crystal  case  method  remark  +4/+3 transition level above the VBM of bixbyite In₂O₃ [eV]  +3/+2 transition level above the VBM of bixbyite In₂O₃ [eV]  +3/+1 transition level above the VBM of bixbyite In₂O₃ [eV]  +2/+1 transition level above the VBM of bixbyite In₂O₃ [eV]
W_In-H complex near the amorphous Al₂O₃/bixbyite In₂O₃(001) interface  0.9 Å into the bixbyite In2O3 from interface 1  DFT-r2SCAN  one site in one model; one charge is only metastable; the passivant doesn't stay bonded at the defect; its depth differs with its charge; the same calculation in HSE06 missed its lab check  1.79  2.87  2.49  2.10